DFT results

Q: What does DFT-PBE give for K9Te3HF2 (space group P-3m1)?
A: The electron band mass is 0.44 m_0.

Task: estimate the GLLB-SC result for an atomically thin sheet of rhombohedral HfZrTiS6 (space group R3, rhombohedral) (1-layer).
Answer: electron band mass 0.59 m_0

Task: estimate the DFT (LDA) result for rhombohedral Na2NbSbO6 (space group R3, rhombohedral) (remark: doubtful).
Answer: electron band mass 0.75 m_0

Task: estimate the rev-vdW-DF2 result for an atomically thin sheet of rhombohedral bismuth telluride (space group R-3m, rhombohedral) (2 ML).
Answer: electron band mass 0.08 m_0

Q: What does RPBE give for ilmenite sodium antimonate?
A: The electron band mass is 0.41 m_0.

Q: What does r2SCAN+D3(BJ) give for an atomically thin sheet of monoclinic ordered SnS1.5Se0.5 (space group Cm, monoclinic) (1-layer) (remark: doubtful)?
A: The electron band mass is 0.36 m_0.

Q: What does DFT-r2SCAN give for monoclinic Al4BP5 (space group Cm, monoclinic) (remark: doubtful)?
A: The electron band mass is 0.41 m_0.

Task: estimate the rev-vdW-DF2 result for an atomically thin sheet of CdI2-type magnesium chloride (1-layer).
Answer: electron band mass 0.42 m_0

Task: estimate the rev-vdW-DF2 result for W3S3TeSe2 (space group Cm).
Answer: electron band mass 0.60 m_0

Q: What does rev-vdW-DF2 give for an atomically thin sheet of 2H-tungsten ditelluride (4 ML)?
A: The electron band mass is 0.44 m_0.

Task: estimate the LDA+U result for tetragonal ordered Ba0.5Sr0.25Ca0.25TiO3 (space group I4/mmm, tetragonal).
Answer: electron band mass 0.59 m_0

Q: What does SCAN give for hexagonal La3AgSiS7 (space group P6_3, hexagonal)?
A: The electron band mass is 0.99 m_0.

Task: estimate the PBE+D3(BJ) result for an atomically thin sheet of hexagonal tungsten disulfide (WS2) (space group P6_3/mmc, hexagonal) (2 ML).
Answer: electron band mass 0.60 m_0

Q: What does rSCAN give for cubic ordered Cs0.75K0.25Cl (space group Pm-3m, cubic)?
A: The electron band mass is 0.45 m_0.

Q: What does DFT-PBEsol give for Sc3Ga2AlN6 (space group Cm)?
A: The electron band mass is 0.32 m_0.

Task: estimate the DFT-PBE result for orthorhombic Cd2MnS3 (space group Imm2, orthorhombic).
Answer: electron band mass 0.10 m_0